Simulation summary

La2PtAl (R3m) was studied in DFT (r2SCAN), where its DOS within ~0.4 eV of E_F equals 0.719 states/eV per atom.
Within r2SCAN+SOC, Ge substituting for Si (site 1 of 2) in Nb2IrPdSi2 (Pmc21) (1 in 8) is found to have a DOS within ~0.4 eV of E_F of 0.474 states/eV per atom.
The neutral strontium vacancy (V_Sr) in hexagonal Au2Pd3Sr (P6/mmm) (supercell of 36 atoms) was studied in DFT (PBEsol), where its DOS within ~0.4 eV of E_F equals 0.657 states/eV per atom.
Within HSEsol, rhombohedral AgMg4PdPt2 (R-3m) is found to have a DOS within ~0.4 eV of E_F of 0.285 states/eV per atom.
Within MS-B86bl, orthorhombic Ca5InSi2 (Fmmm) is found to have a DOS within ~0.4 eV of E_F of 0.562 states/eV per atom.
Sn substituting for Ti (site 2 of 2) in D024 TiPd3 (P63/mmc) (1 in 12) was studied in DFT (PBEsol), where its DOS within ~0.4 eV of E_F equals 0.405 states/eV per atom.
Within OFR2, neutral antisite palladium on the selenium sublattice (Pd_Se) (3-fold site) in tetragonal Pd5Se8 (I-4m2) (supercell of 26 atoms) is found to have a DOS within ~0.4 eV of E_F of 0.465 states/eV per atom.
cubic CSc6Si2 (Fm-3m) was studied in TM, where its DOS within ~0.4 eV of E_F equals 0.913 states/eV per atom.
rhombohedral C4WZr3 (R-3m) was studied in vdW-DF2, where its DOS within ~0.4 eV of E_F equals 0.255 states/eV per atom.
Within SCAN+rVV10, a gallium dopant on an aluminum site (Ga_Al) (next to 3 Mg and 6 Y) in trigonal AlMgY (P31m) (1-in-9 replacement) is found to have a DOS within ~0.4 eV of E_F of 0.329 states/eV per atom.
Within DFT (r2SCAN), a neutral Te vacancy (site 1 of 2) in Y8Sb3PTe4 (R-3m) (32-atom cell) is found to have a DOS within ~0.4 eV of E_F of 0.456 states/eV per atom.
tetragonal Ga2LaPd5Y (P4/mmm) was studied in DFT (r2SCAN), where its DOS within ~0.4 eV of E_F equals 0.474 states/eV per atom.
Within DFT (PBEsol), a tin dopant on a scandium site (Sn_Sc) (15-fold site) in hexagonal Sc5Si3 (P63/mcm) (1-in-20 replacement) is found to have a DOS within ~0.4 eV of E_F of 0.665 states/eV per atom.
Within r2SCAN+SOC, neutral helium in an interstitial position (He_i) in tetragonal AlLa2Pd3Zn4 (P-4m2) (supercell of 30 atoms) is found to have a DOS within ~0.4 eV of E_F of 0.490 states/eV per atom.
The neutral sulfur vacancy (V_S) in orthorhombic AsIn3S2 (Immm) (supercell of 30 atoms) was studied in optPBE-vdW, where its DOS within ~0.4 eV of E_F equals 0.284 states/eV per atom.
triclinic C7Hf3Ta4 (P1) was studied in r2SCAN+D3(BJ)-ATM, where its DOS within ~0.4 eV of E_F equals 0.244 states/eV per atom.
A tin dopant on a gallium site (Sn_Ga) in triclinic GaMg (P-1) (1-in-16 replacement) was studied in HSE12s, where its DOS within ~0.4 eV of E_F equals 0.262 states/eV per atom.
Within r2SCAN+rVV10, Fe substituting for Al in TaCo2Al (Fm-3m) (1 in 8) is found to have a DOS within ~0.4 eV of E_F of 0.219 states/eV per atom, a DOS spin polarization near E_F of 90.34 %, a net spin magnetic moment per cell of 21 μB and a maximum site-projected spin moment of 3.274 μB.
Within optPBE-vdW, a neutral O interstitial in CoPdNi2 (I-4m2) (32-atom cell) is found to have a DOS within ~0.4 eV of E_F of 1.310 states/eV per atom, a DOS spin polarization near E_F of -63.33 % and a maximum site-projected spin moment of 1.801 μB.
Within r2SCAN-L, a cadmium dopant on a titanium site (Cd_Ti) (7-fold site) in monoclinic B4Ti3 (C2/m) (1-in-15 replacement) is found to have a DOS within ~0.4 eV of E_F of 0.373 states/eV per atom.
Within DFT (r2SCAN), Cl substituting for O (next to 2 Ru) in layered perovskite Sr2RuO4 (I4/mmm) (5% Cl) is found to have a DOS within ~0.4 eV of E_F of 0.443 states/eV per atom.
Within hybrid DFT (HSE06), Ga substituting for Ge (9-fold site) in Ta10Ge5Si (I422) (20% Ga) is found to have a DOS within ~0.4 eV of E_F of 0.237 states/eV per atom.
A silver dopant on a platinum site (Ag_Pt) in trigonal Ga2Pt2Zn (P-3m1) (Ag doping level: 16.7%) was studied in MS-PBEl, where its DOS within ~0.4 eV of E_F equals 0.254 states/eV per atom.
tetragonal CaGeIr2Ti (I-4m2) was studied in DFT (r2SCAN), where its DOS within ~0.4 eV of E_F equals 0.641 states/eV per atom.
Sn substituting for Bi (9-fold site) in Sr2Bi3 (C2/m) (1 in 15) was studied in HSEsol, where its DOS within ~0.4 eV of E_F equals 0.346 states/eV per atom.
A germanium dopant on an aluminum site (Ge_Al) in tetragonal AlCu2Pt (I-4m2) (1-in-8 replacement) was studied in DFT (PBEsol), where its DOS within ~0.4 eV of E_F equals 0.342 states/eV per atom.
A neutral Cu vacancy (site 2 of 11) in Cu11Sb3 (Pm) (28-atom cell) was studied in HISS, where its DOS within ~0.4 eV of E_F equals 0.193 states/eV per atom.
A neutral H interstitial in Sr2Pt3Sn (R-3m) (24-atom cell) was studied in SCAN, where its DOS within ~0.4 eV of E_F equals 0.414 states/eV per atom.
cubic Fe5Hf (F-43m) was studied in WC, where its DOS within ~0.4 eV of E_F equals 0.984 states/eV per atom, its DOS spin polarization near E_F equals -25.66 % and its maximum site-projected spin moment equals 2.727 μB.
Within DFT (PBEsol), a cobalt dopant on a palladium site (Co_Pd) (next to 8 Pd and 4 Ti) in tetragonal Pd6ScTi (P4/mmm) (1-in-24 replacement) (remark: doubtful) is found to have a DOS within ~0.4 eV of E_F of 0.530 states/eV per atom and a net spin magnetic moment per cell of 2.182 μB.
cubic Al4Co8Sc3Zr (Pm-3m) was studied in hybrid DFT (HSE06), where its DOS within ~0.4 eV of E_F equals 0.413 states/eV per atom and its maximum site-projected spin moment equals 1.674 μB.
A sodium dopant on an indium site (Na_In) in fluorite-type In2Pt (1-in-16 replacement) was studied in WC, where its DOS within ~0.4 eV of E_F equals 0.384 states/eV per atom.